Computed values

Task: estimate the r²SCAN+rVV10 result for ZrRb2Cl4F2 (#12).
Answer: distance to the next valence band 0.04 eV

Q: What does r2SCAN meta-GGA give for NbGa2LiO6 (#15)?
A: The distance to the next valence band is 0.24 eV.

Q: What does r2SCAN meta-GGA give for MnNa4N3 (#15)?
A: The distance to the next valence band is 0.11 eV.

Task: estimate the r2SCAN meta-GGA result for PdNaPS4 (#140).
Answer: distance to the next valence band 0.44 eV

Task: estimate the r2SCAN meta-GGA result for Y3PO3 (#12).
Answer: distance to the next valence band 0.04 eV

Task: estimate the r²SCAN+rVV10 result for MgSrTe2 (#166).
Answer: distance to the next valence band 0.09 eV

Task: estimate the r²SCAN+rVV10 result for C8H6S2 (#14).
Answer: distance to the next valence band 0.15 eV

Q: What does r2SCAN meta-GGA give for BaC2O4 (#2)?
A: The distance to the next valence band is 0.11 eV.